reaction Ti(NH2)CpCl3* → Ti(NH2)CpCl2* + Cl* on N/Ti-terminated TiN(100) | r2SCAN+rVV10//rev-vdW-DF2 (remark: this method puts whole depositions too far uphill) | ΔE of reaction with adsorbates at infinite separation: 0.04 eV
LaNi₂Si in R3̄m, cell and coordinates from the r²SCAN meta-GGA | LAK + Boltzmann transport with a constant mean free path (remark: the same calculation in r2SCAN missed its lab check; so anisotropic that a polycrystal's value can lie far from the mean) | 1/(e·abs(mean RH)) at 295 K: 2.29 ×10²² cm⁻³ | Hall mobility μH at 295 K per nanometer of mean free path: 2.31 cm²/(V s)
Sc-doped tetragonal (P42/nmc) Hf₀.₅Zr₀.₅O₂ with Sc on 12.5% of cation sites and compensating vacancies on 3.12% of O sites, film constrained in plane to the (001) net of the polar phase, biaxially strained by 0%, own lowest-energy orientation, alloy modeled by one Hf₁₄Zr₁₄Sc₄O₆₂ SQS | r2SCAN+rVV10 (remark: not checked against measurements) | shortest lattice parameter of the pseudocubic cell: 5.044 angstrom | intermediate pseudocubic lattice parameter: 5.055 angstrom | largest of the three pseudocubic cell lengths: 5.216 angstrom
α-gallium nitride, substitutional titanium on the gallium site (Ti_{Ga}), charge 0, spin 1/2, about Cs symmetry, nucleus: Ti with 4 N at 1.99 to 2.04 Å, part of the defect and with the most spin | hybrid DFT (HSE06) (remark: not checked against measurements) | nuclear quadrupole coupling constant CQ of ⁴⁷Ti: 45.3 MHz | η_EFG: 0.17
H at an O vacancy site in amorphous In Si oxide with In and Si in the atomic ratio 5:1, defect charge 0, In–H bond of 1.75 Å, H to nearest O 2.53 Å | DFT (r2SCAN) (remark: a learned potential made the glass) | Bader charge of H: -0.40 e
dissociation of SiH₃OCH(CH₂N(CH₃)₂)(CH₃)* into SiH₂OCH(CH₂N(CH₃)₂)(CH₃)* and H* on Cu(111) | harmonic transition-state theory on RPBE//rev-vdW-DF2 (remark: it probably has a faster way to split; DFT didn't follow the whole path; the reactant is unbound in this method, so this means little) | lg(k_fwd/s⁻¹) at 200 °C: 5.6 | lg(k_fwd/s⁻¹) at 300 °C: 6.7 | lg(k_fwd/s⁻¹) at 400 °C: 7.4
amorphous Si3N4 with 4.3 NH2 and 4.3 NH per nm², reaction [C11H19O2]* + MoO2Cl2 → Cl* + [C11H19O2]MoO2Cl at a full inhibitor layer of 2,2,6,6-tetramethyl-3,5-heptanedione (enol) (bound by Hthd + NH2* → C11H19O2* + NH3; 1.7 per nm²), less one molecule per cell,, 1.16 nm² cell, gas at 10 Pa | transition-state theory on HSE06-D3(BJ)//r2SCAN+rVV10 (remark: not checked against measurements; its edge-sharing tetrahedra may be unusually reactive; one patch of a glass that a learned potential made; the reference layer relaxed to a lower form; the slab has a lower form; with estimated vibrations) | log10 of net reaction events per site per second at 250 °C, disregarding competing reactions: -17.4 | log10 of net reaction events per site per second at 400 °C, disregarding competing reactions: -13.4 | log10 of net reaction events per site per second at 550 °C, disregarding competing reactions: -11.0
a-SiO₂ with a free-OH surface coverage of 1.4 groups/nm², etch step (*O)3Si(OH) + HCl(g) → (*O)2SiCl(OH) + *OH (HCl breaking the Si-O back bond), Si site with initial Si-O bond lengths of 1.62, 1.64, 1.64 and 1.66 Å, cleavage of the 1.66 Å bond, 1.45 nm² surface cell | HSE06-D3(BJ)//r2SCAN+rVV10 with a ωB97M-V cluster correction (remark: not checked against measurements; one patch of a glass that a learned potential made; one site of one small amorphous model; other bonds change too; the surface is metastable, as it has a lower form) | product energy relative to the separated reactants: -1.46 eV
gas-phase dissociative electron attachment e⁻ + Y(EtCp)2 → Y(EtCp)⁻ + EtCp | ωB97M-V//ωB97X-D3(BJ) (remark: not checked against measurements) | thermodynamic threshold energy at 0 K: 3.77 eV
Si-Si bond oxidation by HOCl in water (silicon cluster model SiH₂(SiH₃)-SiH₃), microsolvated by 3 additional waters, 1 mol/L etchant, concerted oxidation | r2SCAN-D4/SMD//B3LYP-D4 (remark: this method missed its lab check) | free energy of activation ΔG_act (25 °C, max. rise from reactants or any prior minimum): 70.7 kJ mol⁻¹ | log10 of the pseudo-first-order Eyring rate constant per bond in s⁻¹ at 25 °C and 1 mol/L etchant: 0.4
wurtzite Al0.67Sc0.33N with Y on 16.7% of the cation sites, (0001) film at +3% biaxial strain, one quasi-random Al24Sc16Y8N48 cell | r2SCAN+rVV10 (remark: this method missed its lab check) | electromechanical coupling factor kt²: 38.6 %
a-InGaZnO (In:Ga:Zn = 4:1:1) with one O atom replaced by F, n-type limit (EF at the CBM), chemical potentials set by ½F₂ and ½O₂, original first shell of the O site: Ga at 2.07 Å, In at 2.18, 2.19 and 2.20 Å | HISS (remark: a learned potential made the glass; not checked against measurements; one site in one model) | energy required to form the defect in charge state +1: -1.39 eV | energy required to form the defect in charge state -1: 1.66 eV